Task: estimate the rev-vdW-DF2 result for splitting of chemisorbed Al(C₂H₅) into a aluminum adatom and adsorbed C₂H₅ on IrAl(110) with a mixed aluminum/iridium termination (remark: this method missed its lab check; a much lower path may exist).
Answer: transition-state energy relative to the adsorbed reactant 1.51 eV

Q: What does PBEsol ΔSCF on HSE06 geometries give for an N atom (bonded to 2 Si at 1.62 to 1.63 Å with an angle of 127°; 0.0 Å from the defect's centre; 5.1 Å into the amorphous Si3N4 from the interface) at an N dangling bond (backed by two Si) (charge -1; 5.1 Å into the amorphous Si3N4 from the interface) in a stack of atomistic model 2 of a layer of SiO₂ on top of Si₃N₄ (remark: atoms' shifts narrowly missed their lab check; one small model of the interface)?
A: The N 1s core-level shift relative to the same atom in the defect-free structure is -2.72 eV, the ΔE_B^initial(N 1s) vs. the same atom without the defect is -2.21 eV and the final-state contribution to the N 1s core-level shift relative to the same atom without the defect is -0.51 eV.

Q: What does a collision-limit estimate on ωB97M(2)//PBE0-D3(BJ) give for the gas-phase reaction CrF3 → CrF2 + F (remark: not checked against measurements)?
A: The upper limit of log10 k∞ (k∞ in s⁻¹) at 200 °C is -33.1, the upper limit of log10 k∞ (k∞ in s⁻¹) at 300 °C is -24.4 and the upper limit of log10 k∞ (k∞ in s⁻¹) at 400 °C is -18.2.

Q: What does HSE06 give for Hg_Al in alpha-Al₂O₃ (minimum-energy configuration at every charge state) (remark: the supercell may bias an open shell's anisotropy; not checked against measurements)?
A: The formation energy relative to the unstrained crystal at -1.5% hydrostatic volume strain, charge +1, Fermi energy at the valence band edge is 290 meV, the formation energy relative to the unstrained crystal at +1.5% hydrostatic volume strain, charge +1, Fermi energy at the valence band edge is -282 meV, the change in defect formation energy at -2% biaxial strain in the (001) plane for charge state +1, with the Fermi level at the VBM is 697 meV, the change in defect formation energy at +2% biaxial strain in the (001) plane for charge state +1, with the Fermi level at the VBM is -470 meV, the ΔE_form (-1% strain, uniaxial stress ∥ [100], q = +1, E_F at VBM, most stable orientation) is 123 meV and the ΔE_form (+1% strain, uniaxial stress ∥ [100], q = +1, E_F at VBM, most stable orientation) is -82 meV.

Task: estimate the ωB97M-V//r²SCAN+rVV10 result for N₂H₄ on NH₂/NH-covered amorphous Si₃N₄ (4.3 and 4.3 per nm², respectively) (adsorbed as the whole molecule, 0.86 per square nanometre) (remark: not checked against measurements; one small patch, and a learned potential made the glass; the surface is metastable, as it has a lower form).
Answer: binding energy to the surface (negative if bound) -0.82 eV

Task: estimate the B2GP-PLYP-D3(BJ)//ωB97X-D3(BJ) result for the reaction GaH(PH₃)(g) + e⁻ → GaH⁻(g) + PH₃(g) (remark: not checked against measurements).
Answer: thermodynamic threshold energy at 0 K 0.19 eV

Task: estimate the PBEsol ΔSCF on r²SCAN+rVV10 geometries result for a surface N atom (bonded to 3 H and Ga; donating 3 H bonds to N; level with the surface's top heavy atom; one of 3 alike) of NH₂/NH₃-terminated GaN(0001) (3:1, one adsorbate on each top Ga atom) (remark: its lab check passed, but had no case like this; the slab has an unscreened polarization field; the slab's own field lowers the top's lines by roughly 0.2 eV against the substrate's).
Answer: XPS chemical shift of N 1s from the substrate component 2.50 eV

Task: estimate the r²SCAN result for the (11-22) symmetric tilt grain boundary about the [1-100] axis in hcp Re.
Answer: min. Re-Re interatomic distance, d_min 2.57 Å

Task: estimate the HSE06 result for polar orthorhombic ZrO₂ (space group 29) with cation-site Mn at 6.25% and compensating O vacancies on 3.12% of the O sublattice (fully relaxed, single Zr₃₀Mn₂O₆₂ SQS).
Answer: mean strain-clamped static permittivity, electronic plus ionic 24.4, ε_11^S (static, a = long axis) 20.7, κ along b (static, fixed strain) 25.4 and static dielectric constant along the polar c axis at fixed strain 27.2

Task: estimate the r²SCAN on r²SCAN+rVV10 geometries result for a Zn atom (in C2H5Zn; bonded to C, and to 3 Al of the surface) of reacted ZnEt2 (split into C2H5Zn (on Al) and C2H5 (on Al)) on bare Al(111) (coverage 0.91 per nm²) (remark: other products may be lower).
Answer: net Bader charge of the zinc atom in the ground state -0.08 e, Bader atomic charge q(Zn) in the core-hole final state, hole charge counted -0.11 e and gain in QTAIM electron population of the adsorbate due to the core hole (exaggerates the charge transfer) 1.09

Task: estimate the r²SCAN on r²SCAN+rVV10 geometries result for reacted MoO2Cl2 (split into ClMo (on Mo), 2 × O (on Mo) and Cl (on Mo)) on clean Mo(110) (0.89 nm⁻² coverage) (remark: other products may be lower).
Answer: Φ (with adsorbate) 5.22 eV

Q: What does CCSD(T)//PBE0-D3(BJ) give for the gas-phase reaction B(NEt2)3 + HF → BF(NEt2)2 + HNEt2 (remark: not checked against measurements)?
A: The ΔrH(298 K) is -67.4 kJ mol⁻¹.

Task: estimate the r²SCAN with HSE06 band edges result for Znᵢ in wurtzite AlN (remark: a lower state may be missing).
Answer: q_max (stable charge states) 2 e and lowest thermodynamically stable charge state 0.00 e

Q: What does r²SCAN+rVV10 give for a free-standing (001) film of 6 cation layers cut from brookite (Pbca) TiO2 (indexed on a 9.2 × 5.4 × 5.1 Å cell, with 1 × (O replaced by 2 F) on each face per 50 Å² cell) (remark: not checked against measurements)?
A: The avg. bond length of surface O (CN = 3) is 1.97 Å and the mean Bader charge q_B of μ_3-O at the surface is -1.17 e.

Q: What does r²SCAN give for an O atom (bonded to 2 Ga and 1 Zn; 3.01 Å from the defect) at an O vacancy (charge +2; the missing O was bonded to 1 Ga and 2 Zn; nearest metals Zn at 2.4 Å, Zn at 2.6 Å, Ga at 2.8 Å, Ga at 3.4 Å and Ga at 3.4 Å) in amorphous multicomponent oxide with In, Ga and Zn cations in a mole ratio of 1:3:2 (remark: such values missed their lab check; a learned potential made the glass)?
A: The nuclear quadrupole coupling constant C_Q of ¹⁷O is 5.27 MHz and the asymmetry η_Q of the quadrupole coupling tensor is 0.31.

Task: estimate the scalar-relativistic r²SCAN result for an isolated pair of neutral Si and Y atoms (lowest electronic state found).
Answer: HOMO level at 1.1 Å separation -2.93 eV, HOMO level at 1.2 Å separation -2.44 eV, HOMO level at 1.3 Å separation -3.23 eV, HOMO level at 1.4 Å separation -3.31 eV, HOMO level at 1.5 Å separation -3.39 eV and HOMO level at 1.6 Å separation -3.48 eV

Q: What does HISS give for a Si vacancy with added 3 H near the interface of SiO2 on the polar faces of 4H-SiC (interface 1 (SiO₂ on the silicon face, (0001), of 4H-SiC), 3.2 Å into the 4H-SiC) (remark: one site in one model; shallow levels aren't counted)?
A: The q(E_F = E_VBM), 4H-SiC is 0.00 e and the stable charge state for E_F at the 4H-SiC conduction band minimum is -1 e.

Task: estimate the RPBE at r²SCAN's lattice result for P on Si's site next to interstitial O in 4H-SiC (P63mc) (4H polytype, charge +1, C1 symmetry, local vibrational mode: the 3rd highest of 3 found about its light atoms, mostly of atoms other than the defect's O and P, in a phonon gap) (remark: its lab check passed, but had no case like this; the defect has a further local mode, which wasn't calculated).
Answer: harmonic vibrational frequency 697 1/cm

Task: estimate the transition-state theory on r²SCAN+rVV10 result for the reaction OH* + Hacac → acac* + H2O (Hacac = acetylacetone (enol)) on amorphous WO3 with 4.1 OH per nm² (a model of tungsten's native oxide) (1.46 nm² cell, gas at 10 Pa) (remark: this method missed its lab check on sticking probabilities; one patch of a glass that a learned potential made; other bonds change too; with estimated vibrations).
Answer: log10 of the net rate per site in s⁻¹ at 150 °C, ignoring competing reactions -6.7, log10 of the net rate per site in s⁻¹ at 250 °C, ignoring competing reactions -5.3, log10 of the net rate per site in s⁻¹ at 350 °C, ignoring competing reactions -4.5 and log10 of the net rate per site in s⁻¹ at 450 °C, ignoring competing reactions -4.0

Q: What does r²SCAN on r²SCAN+rVV10 geometries give for a surface Zn atom (bonded to 4 O, and to O of the adsorbate; 1.1 Å below the adsorbate-free surface's top heavy atom) beside reacted acetic acid (split into C2H3O2 (on Zn) and H (on O)) on hydroxylated wurtzite ZnO(0001) with a bridging OH density of 5.6 × 10¹⁴ cm⁻² (0.92 nm⁻² coverage) (remark: the slab has an unscreened polarization field; other products may be lower)?
A: The net Bader charge of the zinc atom in the ground state is 1.34 e and the Bader atomic charge q(Zn) in the core-hole final state, hole charge counted is 1.93 e.

Q: What does r²SCAN give for a Ga atom (bonded to 5 O; to 4 O without the defect; 2.57 Å from the defect) at interstitial H (charge -1; as H on metal; nearest metals Ga at 1.6 Å, Ga at 2.5 Å, Ga at 2.6 Å, Ga at 2.8 Å and Ga at 3.7 Å) in amorphous Ga₂O₃ (remark: not checked against measurements; a learned potential made the glass; usually not the lowest form at this charge; includes a lasting rearrangement of the glass; without the cell's charged background, about 0.2 eV higher per unit of positive charge; with the core hole its sign may differ)?
A: The Ga 1s BE shift (initial state only) vs. mean Ga BE of the defect-free film is 0.07 eV and the Ga 1s binding energy shift in the initial-state approximation, relative to the same atom without the defect is -0.25 eV.

Q: What does LAK with a full core hole on r²SCAN geometries give for an O atom (neighbours In at 2.04 Å (which has 5 O), In at 2.06 Å (6 O), In at 2.09 Å (5 O)) in amorphous In₂O₃ (defect-free, melt-quenched sample 2, broadened by 1 eV, energy scale aligned to the experimental peak of ZnO) (remark: such values missed their lab check; a learned potential made the glass)?
A: The X-ray absorption onset E_onset at the O K edge (0.25 Mb criterion) is 531.31 eV, the centre of gravity of the oxygen K-edge X-ray absorption spectrum over 528–548 eV is 538.24 eV, the photon energy of the 1st of 2 absorption maxima at the oxygen K edge is 533.8 eV and the O K-edge photoabsorption peak location (no. 2 of 2) is 537.7 eV.

Task: estimate the r²SCAN result for an O atom (bonded to 1 In and 2 Zn; 2.82 Å from the defect) at an O vacancy holding one H (charge -1; as H on metal; the missing O was bonded to 1 In, 1 Ga and 2 Zn; nearest metals In at 1.7 Å, In at 2.1 Å, Zn at 2.2 Å, Ga at 2.7 Å and Zn at 3.2 Å) in amorphous multicomponent oxide with In, Ga and Zn cations in a mole ratio of 1:1:2 (remark: not checked against measurements; a learned potential made the glass; metals trap two of the electrons, and in HSE06 such forms are almost never as stable as charge +1; includes a lasting rearrangement of the glass; without the cell's charged background, about 0.2 eV higher per unit of positive charge; with the core hole its sign may differ).
Answer: O 1s BE shift (initial state only) vs. mean O BE of the defect-free film -0.01 eV and O 1s binding energy shift in the initial-state approximation, relative to the same atom without the defect 0.11 eV

Task: estimate the r²SCAN molecular dynamics result for one impact of a neutral 8 eV He atom on bare W(100) (incident along the normal, on a line that passes 0.70 Å from W at the top and 1.64 Å from W 1.5 Å below the top, slab at 0 K, depths below the host's highest atom, negative above it) (remark: one trajectory, not a mean).
Answer: instantaneous projectile kinetic energy (t = 19.8 fs) 6.58 eV, instantaneous projectile kinetic energy (t = 23.5 fs) 6.80 eV, instantaneous projectile kinetic energy (t = 30.5 fs) 7.34 eV, instantaneous projectile kinetic energy (t = 37.4 fs) 7.48 eV, instantaneous projectile kinetic energy (t = 40.8 fs) 7.55 eV and instantaneous projectile kinetic energy (t = 47.6 fs) 7.63 eV

Task: estimate the r²SCAN+rVV10 result for Fe_In in zinc-blende InAs (F-43m, cubic).
Answer: Bader charge of the Fe atom in charge state 0 0.86 e

Task: estimate the HSE06 result for In on Si's site next to a vacancy of Si in diamond cubic Si (Fd-3m) (charge -1, spin 1, about D3d symmetry, nucleus: Si with 3 Si at 2.35 to 2.39 Å and 1 In at 2.83 Å, with the most spin, mean of 6 alike) (remark: the isotropic part lacks core polarization).
Answer: ²⁹Si a_iso -96.6 MHz and ²⁹Si anisotropic HFCC A_aniso (A∥ = A_iso + 2A_aniso) -11.4 MHz

Task: estimate the scalar-relativistic Hartree-Fock result for an isolated pair of neutral He and Ag atoms (lowest electronic state found, head-on collision, by centre-of-mass energy) (remark: not checked against measurements).
Answer: minimum internuclear distance at a collision energy of 1000 eV 0.2756 Å and minimum internuclear distance at a collision energy of 3000 eV 0.1552 Å

Q: What does r²SCAN-D4//PBE0-D3(BJ) give for the gas-phase reaction HfF(OH)3 → Hf(OH)3 + F (remark: not checked against measurements)?
A: The bond dissociation enthalpy (BDE) at 298 K is 659.0 kJ mol⁻¹.

Q: What does r²SCAN+rVV10 give for Mg+Si co-substituted GaN in the zinc blende structure (cation site fractions: Mg 8.33%, Si 8.33%) (fully relaxed, single Ga₄₀Mg₄Si₄N₄₈ SQS)?
A: The average Bader charge per Ga atom is 1.65 e, the average Bader charge per Si atom is 3.13 e, the average Bader charge per Mg atom is 1.69 e and the average Bader charge per N atom is -1.78 e.

Q: What does ωB97M-V//ωB97X-D3(BJ) give for gaseous PbO2 (name: lead dioxide) (remark: not checked against measurements; unsure, as CCSD(T) disagrees)?
A: The adiabatic ionization energy (rearranged cation) is 7.08 eV.

Q: What does r²SCAN+rVV10 give for hexafluorobutadiene adsorbed on bare α-quartz SiO2(0001), closed by siloxane bridges (adsorbed as the whole molecule, 0.70 per square nanometre)?
A: The surface deformation energy is 0.00 eV, the ΔE_def of the adsorbate is 0.06 eV, the interaction energy of the deformed adsorbate and surface is -0.52 eV and the nonlocal dispersion contribution to the adsorption energy is -0.34 eV.

Q: What does HSE06 on r²SCAN geometries give for an In atom (with a share of the trapped electrons; neighbours O at 2.16, 2.18, 2.24 and 2.43 Å; nearest metal Zn at 2.60 Å; 5.08 Å from the defect) at interstitial H (charge -1; as a hydroxyl; nearest metals Zn at 2.4 Å, Ga at 2.4 Å, Zn at 2.6 Å, Ga at 2.9 Å and Zn at 3.2 Å) in amorphous multicomponent oxide with In, Ga and Zn cations in a mole ratio of 1:3:6 (remark: such values missed their lab check, which had only other elements; a learned potential made the glass; it may ionize in a larger cell; metals trap two of the electrons, and in HSE06 such forms are almost never as stable as charge +1)?
A: The quadrupole coupling constant C_Q of ¹¹⁵In is -420 MHz and the asymmetry η_Q of the quadrupole coupling tensor is 0.07.